one-shot HSE06 on r2SCAN+rVV10 orbitals and geometries gives a vacuum-separated Hf0.5Zr0.5O2 (100) slab containing 6 cation planes and constructed from the non-centrosymmetric orthorhombic structure (space group Pca2_1) (polar axis c, Hf and Zr in alternate planes, 1×2 cell, bare, doped with 2 In for Hf and 1 O vacancy per 51 Å² cell, dopants in the outermost cation layer at the face with the lower vacuum level before doping) (remark: the same calculation in r2SCAN+rVV10 missed its lab check; the doped film is only metastable; the doped film is only metastable with the dopants in the middle; includes a rearrangement of a face with the dopants in the middle) an In dopant segregation energy referenced to the mid-film position, negative for favorable segregation of -0.618 eV per In.